Within DFT (r2SCAN), rhombohedral Fe₄CoGe₂ [R-3m] is found to have a position of the lowest plasmon resonance of 19.25 eV.
orthorhombic perovskite KMnF₃ [Pnma] was studied in r2SCAN + SOC, where its orbital moment of Mn with magnetisation in the [−0.03 1 −0.02] direction equals 0.002 μ_B and its orbital moment of Mn with magnetisation in the [0 0.01 1] direction equals 0.002 μ_B.
monoclinic ordered AgInTe₁.₅S₀.₅ [C2] was studied in GW (G0W0@r2SCAN), where its calculated minimum vertical gap between the valence and conduction bands equals 1.20 eV, its calculated band gap including spin-orbit coupling equals 1.09 eV and its calculated direct band gap with SOC equals 1.09 eV.
Within r2SCAN+rVV10 and r2SCAN, MgCdTeSe [Cc] is found to have a hole effective mass including the polaron correction of 0.70 m₀.
tetragonal Ba₂RhAuGe [P4/nmm] was studied in DFT (r2SCAN), where its EFG V_zz (Rh) equals -1.23 ×10²¹ V/m², its rhodium electric field gradient (EFG) asymmetry parameter equals 0.00, its EFG V_zz (Au) equals -20.1 ×10²¹ V/m², its gold electric field gradient (EFG) asymmetry parameter equals 0.00, its magnitude of the Au quadrupole coupling constant equals 265 MHz and its max. NQR freq. (Au) equals 133 MHz.
hexagonal Ni₃RuIr₃ [P6₃/m] was studied in DFT (r2SCAN), where its EFG V_zz (Ni) equals 0.24 ×10²¹ V/m², its nickel electric field gradient (EFG) asymmetry parameter equals 0.73, its magnitude of the Ni quadrupole coupling constant equals 0.936 MHz and its max. NQR freq. (Ni) equals 0.508 MHz.
tetragonal TiMnNi₂Pt₂Al₂ [P-4m2] was studied in DFT (r2SCAN), where its EFG V_zz (Mn) equals -0.01 ×10²¹ V/m².
Within DFT (r2SCAN), recoil-free γ-ray resonance absorption by iridium-193 in rhombohedral Rh₃Ir₃Pt [R-3] is found to have a quadrupole splitting ΔE_Q of Ir of -0.25 mm/s, an EFG V_zz (Ir) of -1.45 ×10²¹ V/m² and an iridium electric field gradient (EFG) asymmetry parameter of 0.93.
trigonal YCr₂O₆ [P-31m] was studied in hybrid DFT (HSE06), where its largest sphere-integrated Cr moment magnitude equals 1.71 μ_B.
Recoil-free γ-ray resonance absorption by gold-197 in monoclinic Ba₈IrAg₂Au [P2/m] was studied in DFT (r2SCAN), where its quadrupole splitting ΔE_Q of Au equals -0.87 mm/s, its EFG V_zz (Au) equals -7.18 ×10²¹ V/m² and its gold electric field gradient (EFG) asymmetry parameter equals 0.96.
tetragonal La₂AgCuO₂S₂ [P-4m2] was studied in r2SCAN + SOC, where its undoped Seebeck coefficient at 900 K in the density-of-states scattering model equals -1006 μV K⁻¹.
Within r2SCAN+U, monoclinic Sr₂MnTaO₆ [P2₁/c] is found to have a strontium electric field gradient (EFG) asymmetry parameter of 0.56 and a manganese electric field gradient (EFG) asymmetry parameter of 0.09.
Within r2SCAN+rVV10, monoclinic AuNb₂S₆ [C2/m] is found to have an EFG V_zz (Au) of 15.1 ×10²¹ V/m², a gold electric field gradient (EFG) asymmetry parameter of 0.22, a magnitude of the Au quadrupole coupling constant of 199 MHz and a max. NQR freq. (Au) of 100 MHz.
monoclinic AuSn₂Se₄ [Cc] was studied in r2SCAN+rVV10, where its EFG V_zz (Au) equals -31.1 ×10²¹ V/m², its gold electric field gradient (EFG) asymmetry parameter equals 0.09, its magnitude of the Au quadrupole coupling constant equals 411 MHz and its max. NQR freq. (Au) equals 206 MHz.
monoclinic TaSe₃ [P2₁/m] was studied in r2SCAN + SOC (remark: The undoped crystal's own electrons and holes change the coefficient by 10 μV/K or more up to 10²⁰ per cm³ at 300 K, up to 10²¹ at 600 K and up to 10²¹ at 900 K, and the second set's often at heavier doping and lower temperature too. Those values hang on the overlap, and on giving electrons and holes the same relaxation time. r2SCAN can close a real gap. HSE06 gives these bands no gap), where its thermopower S (undoped, best-conducting direction, 600 K) equals 11 μV K⁻¹, its thermopower S (undoped, best-conducting direction, 900 K) equals -1 μV K⁻¹ and its 300 K undoped thermopower along the axis of second-highest σ equals 33 μV K⁻¹.
Within r2SCAN + SOC, V2CrRh [P4/mmm] is found to have a magnetocrystalline anisotropy K of -0.12 MJ/m³ and a magneto-crystalline anisotropy energy E_MCA of -0.013 meV per magnetic atom.